Simulation summary

According to r2SCAN+U, ordered Ba1.5Ca0.5CoO4 (P-3m1, #164) has a shear modulus of 32.5 GPa, a Young's modulus of 85.8 GPa, a Poisson ratio of 0.32, a density of 5.10 g/cm³, a hydrostatic bulk modulus of 78.7 GPa and a universal anisotropy index of 1.5.
At the r2SCAN level, Ti3CuC (Cmcm) shows a shear modulus of 83.9 GPa, a Young's modulus of 214 GPa, a Poisson ratio of 0.28, a density of 5.38 g/cm³, a hydrostatic bulk modulus of 158 GPa and a universal anisotropy index of 0.21.